crystal, symmetry, case, method, remark, largest atomic spin magnetic moment [μ_B], experimental value
hexagonal GdCl3 (0001), "P63/m, no. 176", 8.1 Å thick film, PBEsol, -, 6.781, -
rhombohedral MnSe, "R-3m, no. 166", -, vdW-DF, -, 4.290, -
rhombohedral EuPbS2, "R-3m, no. 166", -, r2SCAN, -, 6.532, -
triclinic LiCuPO4, "P-1, no. 2", -, PBEsol+D3, "doubtful: the moment doesn't fit the electron count, so bands are partly filled on this k-mesh", 0.574, -
trigonal CrCl3, "P3212, no. 153", -, LDA, -, 2.633, "ordered moment = 2.82 μB (for Cr, 4.2 K)"
monoclinic InGaAlN3, "Cm, no. 8", "Cd_In (site 2 of 2), site fraction 1/6", PBE, -, 0.159, -
Ruddlesden–Popper Sr2FeO3F, -, -, PBE, -, 3.530, -
monoclinic Cd2SeSO8, "Pm, no. 6", "Ag_Cd (site 2 of 2), site fraction 1/4", r2SCAN, -, 0.483, -